[B2GP-PLYP-D3(BJ)//ωB97X-D3(BJ)] gas-phase dissociative ionization e⁻ + WF6(NMe3) → WF6 + NMe3⁺ + 2 e⁻ (remark: not checked against measurements): E_th (thermochemical, 0 K) = 8.22 eV
[CCSD(T)//ωB97X-D3(BJ)] electron-induced dipolar dissociation of gaseous TaF2(OH) into F⁻ and TaF(OH)⁺ (remark: not checked against measurements): E_th (thermochemical, 0 K) = 10.71 eV
[ωB97M-V//ωB97X-D3(BJ)] gas-phase dissociative ionization e⁻ + AlMeEt → AlMe + C2H5⁺ + 2 e⁻ (remark: not checked against measurements): E_th (thermochemical, 0 K) = 9.51 eV
[PBE0-D3(BJ)//ωB97X-D3(BJ)] electron-induced dipolar dissociation of gaseous CHI2 into I⁻ and CHI⁺ (remark: not checked against measurements): E_th (thermochemical, 0 K) = 8.26 eV